Calculated properties

aminated m-HfO2(001) with 3.8 bridging NH2/nm² and 3.8 bridging OH/nm², reaction O-H* + MoF6 → O-MoF5* + HF, in-plane cell area 1.06 nm² by r2SCAN+rVV10 (remark: the slab has a lower form) -> length of the Mo-O bond created by the reaction, measured in the product 1.83 Å